[HISS] F on O's site in amorphous Ga-Zn oxide (Ga:Zn = 5:1), at an O site originally bonded to Ga at 1.84 Å, Ga at 1.88 Å, Ga at 1.90 Å (remark: a learned potential made the glass; not checked against measurements; one site in one model): reaction energy ΔE for V_O (charge 0) + ½F2 → filled site (charge +1) with EF at the conduction band minimum (negative if favourable) = -3.92 eV, reaction energy ΔE for V_O (charge +2) + ½F2 → filled site (charge +1) with EF at the conduction band minimum (negative if favourable) = -6.43 eV
[DD-PBE0] single N-for-O substitution in an amorphous oxide with cation composition In:Ga:Zn = 4:1:1, at an O site with original In–O bond lengths of 2.05, 2.18, 2.26 and 2.46 Å (remark: a learned potential made the glass; not checked against measurements, and a related check on crystals missed; one site in one model): reaction energy ΔE for V_O (charge +2) + ½N2 → filled site (charge -1) with EF at the conduction band minimum (negative if favourable) = 1.58 eV
[r²SCAN] Cl on O's site in amorphous In-Ga-Zn oxide (In:Ga:Zn = 1:3:6), at an O site originally bonded to Ga at 1.82 Å, Ga at 1.83 Å, Zn at 1.98 Å (remark: a learned potential made the glass; not checked against measurements; one site in one model; includes a lasting rearrangement of the glass): reaction energy ΔE for V_O (charge 0) + ½Cl2 → filled site (charge +1) with EF at the conduction band minimum (negative if favourable) = -1.36 eV, reaction energy ΔE for V_O (charge +2) + ½Cl2 → filled site (charge +1) with EF at the conduction band minimum (negative if favourable) = -2.17 eV